Computed values

Task: estimate the r2SCAN+rVV10 result for PbO (lead(II) oxide) in P6$_3$mc, #186.
Answer: density 8.78 g/cm³, energy above competing phases 280 meV/atom and cohesive energy 3.97 eV/atom
In the lab, PbO (litharge, P4/nmm) shows a density of 9.334 g/cm³ (300 K, X-ray cell volume). In the lab, PbO (phase not stated) shows a cohesive energy of 661.5 kJ/mol, or 3.428 eV per atom (standard enthalpy of atomisation at 298 K).